| Crystal | Space group | System | Method | Remark | Result |
|---|---|---|---|---|---|
| Ba2YNbO6 | Fm-3m | +3.6% shear strain between [110] and [001] | PBEsol | - | energy relative to the unstrained cell 3.959 meV/atom; shear stress 2.369 GPa |
| PbSiCSn | R3m, no. 160 | - | rev-vdW-DF2 | - | volume 20.9 Å³/atom |
| Mg3SSeTe | P3m1, no. 156 | at 1 GPa | PBE | - | lattice constant a 4.245 Å; lattice constant c 10.47 Å; density 3.166 g/cm³; mean distance to the nearest neighbour 2.550 Å; shortest distance from Te to its first shell of neighbours 2.714 Å; longest distance from Te to its first shell of neighbours 2.783 Å |
| cubic perovskite BaVO3 | - | - | PBE | - | bulk modulus 149 GPa |
| CaCuOS | Pmmm | at 20 GPa | PBEsol | - | volume 13.4 Å³/atom |
| Rb2GeS3 | C2/m | +1% biaxial strain in the (100) plane | PBEsol | - | computed smallest direct gap 2.243 eV |
| WMoS4 | P-6m2 | +1.5% uniaxial strain along [0001] | GFN1-xTB (tight binding) | doubtful: it relaxed to a cell whose proportions differ from the given one's by over 8% | lowest optical phonon at the zone centre (negative if imaginary) 19.82 cm⁻¹ |
| ReNiBi intermetallic | F-43m, no. 216 | - | MACE-MPA-0 (machine-learned potential) | - | energy of formation 0.95 eV/atom |